Calculations on LuAg5 in C2/m with HSE06 yield an enthalpy of formation of -0.1 eV/atom. With r²SCAN+D3(BJ), we obtain for PdSiS4 in P2/m (remark: doubtful: it includes the strain energy of another functional's geometry) an enthalpy of formation of -0.6 eV/atom. Calculations on Pt5SnSb in P4/mmm with HSE06 (remark: doubtful: it includes the strain energy of another functional's geometry) yield an enthalpy of formation of -0.5 eV/atom. With HSE06, we obtain for Y4AlS3 in I4/mmm an enthalpy of formation of -1.8 eV/atom. With rSCAN, we obtain for Ti6GaN in R-3 (remark: doubtful: it includes the strain energy of another functional's geometry) an enthalpy of formation of -0.7 eV/atom. Calculations on RbNa2MnO4 in I-4 with PBEsol yield an enthalpy of formation of -1.7 eV/atom. Calculations on TaTiRu10 in Pmmm with r²SCAN-L (remark: doubtful: it includes the strain energy of another functional's geometry) yield an enthalpy of formation of -0.1 eV/atom. With r²SCAN+rVV10, we obtain for Sc4AgNi2Zn in R-3m an enthalpy of formation of -0.4 eV/atom. With r2SCAN, we obtain for ordered Rb1.5K0.5CuSb in Pm an enthalpy of formation of -0.4 eV/atom. Calculations on TaNb5P6 in Amm2 with r2SCAN yield an enthalpy of formation of -1.1 eV/atom. With r2SCAN, we obtain for La3In3ZrTe8 in R-3m an enthalpy of formation of -1.2 eV/atom. With r²SCAN+D3(BJ), we obtain for KCuF6 in R-3 (remark: doubtful: it includes the strain energy of another functional's geometry) an enthalpy of formation of -1.5 eV/atom. Calculations on Zr2Pt3S5Se5 in P3m1 with LDA (remark: doubtful: it includes the strain energy of another functional's geometry) yield an enthalpy of formation of -0.9 eV/atom. With vdW-DF2, we obtain for MoAg7 in I4/mmm (remark: not the ground state; doubtful: it includes the strain energy of another functional's geometry) an enthalpy of formation of 0.5 eV/atom. Calculations on ordered TiS0.5Se1.5 in Pmm2 with PET-OMat-S (machine-learned potential) (remark: doubtful: it includes the strain energy of another functional's geometry) yield an enthalpy of formation of -1.0 eV/atom. Calculations on LaAlTa2O8 in P2 with r2SCAN (remark: doubtful: it includes the strain energy of another functional's geometry) yield an enthalpy of formation of -3.3 eV/atom. Calculations on PbSiAs2 in I-42d with r2SCAN yield an enthalpy of formation of 0.0 eV/atom. Calculations on Ba4Au2BiP in Pmmm with PBEsol yield an enthalpy of formation of -0.9 eV/atom. Calculations on Ca2NiCd3Ga4 in P-4m2 with HSE06 (remark: doubtful: it includes the strain energy of another functional's geometry) yield an enthalpy of formation of -0.2 eV/atom. Calculations on C12H8AgN5Se3 in C2 with HSE06+D3(BJ) (remark: doubtful: it includes the strain energy of another functional's geometry) yield an enthalpy of formation of 0.2 eV/atom. With SOGGA11, we obtain for MgZrTe2 in P6_3/mmc an enthalpy of formation of -1.1 eV/atom. With MACE-MPA-0 (machine-learned potential), we obtain for Er3GaO in Pm-3m an enthalpy of formation of -1.5 eV/atom. Calculations on ordered VS1.25Se0.5Te0.25 in P3m1 with r²SCAN+D3(BJ) yield an enthalpy of formation of -0.9 eV/atom. With r2SCAN, we obtain for ordered MgGeP1.5As0.5 in Pm an enthalpy of formation of -0.3 eV/atom. Calculations on Zr2PdS6 in P-1 with r²SCAN+D3(BJ) yield an enthalpy of formation of -1.3 eV/atom. With r2SCAN, we obtain for Ni2CoSn in F-43m (remark: doubtful) an enthalpy of formation of 0.0 eV/atom. Calculations on Zr2AuAl in I4/mmm with PBEsol yield an enthalpy of formation of -0.5 eV/atom. Calculations on HfSnPt2Te8 in P2/m with PET-MAD-S 1.6 (machine-learned potential) (remark: doubtful: it includes the strain energy of another functional's geometry) yield an enthalpy of formation of -0.4 eV/atom. With SCAN, we obtain for Mg2Pb5S5Se2 in Cm (remark: doubtful: it includes the strain energy of another functional's geometry) an enthalpy of formation of -0.9 eV/atom. Calculations on ordered Mg0.5Zn0.5Te in P3m1 with HSE06 yield an enthalpy of formation of -0.8 eV/atom. Calculations on 1T-Sc2CCl2 with PET-OMat-S+D3(BJ) (machine-learned potential) yield an enthalpy of formation of -1.8 eV/atom. With r2SCAN, we obtain for Sn2Ge3STe4 in C2/m an enthalpy of formation of -0.1 eV/atom.